{"formula": "Mo4TaSe10", "sg": "P1", "case": "P = 3 GPa", "xc": "GFN1-xTB (tight binding)", "DOS near E_F (about ±0.4 eV) [states/eV per atom]": 0.596}